bare monoclinic HfO2(001), O atom (in C2H5O; bonded to C, and to 2 Hf of the surface) of reacted EtOH (split into C2H5O (on Hf) and H (on O)), coverage 0.95 per nm² by PBEsol ΔSCF on r2SCAN+rVV10 geometries (remark: its lab check passed, but had no case like this; the surface is metastable, as it has a lower form; other products may be lower) => core-level O 1s binding energy (from the vacuum level of the adsorbate-free surface, calibrated to one measured line) 537.35 eV, core-level O 1s binding-energy shift (relative to the substrate's own line) 1.17 eV
neutral Xe atom interacting with a neutral Ta atom in vacuum, lowest electronic state found, relative to the separate atoms by scalar-relativistic CCSD(T) (remark: not checked against measurements; lacks spin-orbit coupling, which matters here) => interaction energy (2 Å apart) 7.197 eV, interaction energy (2.2 Å apart) 3.311 eV, interaction energy (2.4 Å apart) 1.510 eV, interaction energy (2.6 Å apart) 0.708 eV, interaction energy (2.8 Å apart) 0.351 eV, interaction energy (3 Å apart) 0.184 eV
monoclinic ordered In₀.₁₂₅Al₀.₈₇₅N in #8, B replacing N, an ordered alloy, on the 2a site with 4 Al neighbours at a mean 1.94 Å, with chemical potentials relative to the elements of -2.55 eV for B and -0.2 eV for N by r2SCAN with HSE06 band edges (remark: not checked against measurements) => formation energy with Fermi level at valence band top (charge +2) 5.89 eV, formation energy with Fermi level at valence band top (charge +1) 7.09 eV, formation energy with Fermi level at valence band top (charge 0) 8.98 eV, formation energy with Fermi level at valence band top (charge -1) 11.67 eV, formation energy with Fermi level at valence band top (charge -2) 15.21 eV, formation energy with Fermi level in mid gap 8.98 eV
alpha-Al₂O₃ in #167, P replacing O, neutral, 1 unpaired electron, averaged over directions by r2SCAN + T-matrix and Boltzmann transport (remark: this method missed its lab check; leaves out scattering by the defect's spin or reorientation) => threshold defect concentration (lowering the lattice thermal conductivity at 300 K by 10%) 2.8e+19 cm⁻³, threshold defect concentration (lowering the lattice thermal conductivity at 300 K by 50%) 4.4e+20 cm⁻³
a-InGaZnO (In:Ga:Zn = 3:2:1), O atom (bonded to 2 Ga and 2 Zn; 3.59 Å from the defect) at an O vacancy holding one H (charge -1; as H on metal; the missing O was bonded to 2 In and 2 Ga; nearest metals In at 2.0 Å, In at 2.3 Å, Ga at 2.3 Å, Ga at 2.3 Å and In at 2.9 Å) by r2SCAN (remark: such values missed their lab check; a learned potential made the glass; it may ionize in a larger cell; metals trap two of the electrons, and in HSE06 such forms are almost never as stable as charge +1) => quadrupole coupling C_Q of ¹⁷O 2.28 MHz, field-gradient asymmetry η 0.31
solid Ga2(C5H9O2)2(Et)4 (C5H9O2 has SMILES [O-]CC1CCCO1), molecular crystal, space group P21/c, 4 formula units per primitive cell, hypothetical packing copied from the Al analogue by rev-vdW-DF2 => density 1.395 g/cm³, lattice constant along the unique axis 7.970 Å
dissociation of gaseous LaCl₂(NCO) into LaCl₂ and NCO by ωB97M-V//ωB97X-D3(BJ) (remark: not checked against measurements) => bond dissociation energy at 0 K 5.30 eV
4H-CSi, B replacing C, 4H polytype, quasi-cubic (k) C site, neutral, 1 unpaired electron by r2SCAN (remark: rough, as its electronic state depends on the k-points) => distance from B to Si (the nearest Si) 1.92 Å, distance from B to Si (the 2nd nearest Si) 1.93 Å, distance from B to Si (the 3rd nearest Si) 1.94 Å, distance from B to Si (the 4th nearest Si) 1.99 Å
cleavage of the In–P bond by HF in water for the In(OH)₂(H₂O)-PH₂ cluster model of InP, 3 further explicit waters, etchant at 1 mol/L, a path on which the metal first binds the new group by DLPNO-CCSD(T)/CBS//B3LYP-D4 plus ωB97M-V/SMD solvation (remark: this method missed its lab check; the metal has fewer neighbors than in many solids, so may react far more easily than its film; the metal may hold too few waters; ωB97M-V's barriers on metals are below measured ones) => Gibbs energy barrier at 25 °C (largest rise from the reactants or any minimum reached first, even off the path) 85.3 kJ/mol, log10 of the Eyring rate per bond in s⁻¹ (25 °C, 1 mol/L of etchant) -2.2
hexagonal AuInLu in #189, r2SCAN structure by r2SCAN => mean Fermi velocity 6.83 ×10⁵ m/s
gas-phase abstraction Ti(N(CH3)2)4 + H → Ti(CH3NCH2)(N(CH3)2)3 + H2 by PBE0-D3(BJ)//ωB97X-D3(BJ) (remark: the same calculation in ωB97M-V missed its lab check on transition metals' reaction enthalpies) => reaction enthalpy at 298 K -55.7 kJ/mol
*CH₃CH → *CH₂CH + *H on CoSi₂(111) (Si-terminated) by rev-vdW-DF2 (remark: not checked against measurements) => reaction energy (each species adsorbed separately) 0.00 eV